Calculated properties

With r²SCAN, we obtain for monoclinic RuSn2Sr (space group P21/m) a calculated E_g (with SOC) of 0.00 eV.
With r2SCAN+rVV10 shifted to the HSE06 gap, we obtain for orthorhombic PuRa3Se7 (space group Imm2) a calculated absorption onset energy minus bandgap of 0.27 eV, a photon energy at which the direct absorption coefficient reaches 10 μm⁻¹ of 1.67 eV, a direct contribution to the absorption coefficient at 589 nm of 9.8 per μm and an ideal solar cell efficiency for a 0.5 μm thick absorber with direct absorption only of 25.4 %.
With r2SCAN+rVV10, we obtain for hexagonal BaLaS2 (space group P63/mmc) a magnitude of the La quadrupole coupling constant of 10.4 MHz, a highest La NQR frequency of 2.23 MHz, a principal EFG component V_zz at the S site of -0.17 ×10²¹ V/m², a η_Q(S) of 0.00, a magnitude of the S quadrupole coupling constant of 0.280 MHz and a highest S NQR frequency of 0.140 MHz.
Calculations on Sr3GeSe4 (space group Pmm2) with r2SCAN+rVV10 yield a bulk elastic modulus of 46 GPa.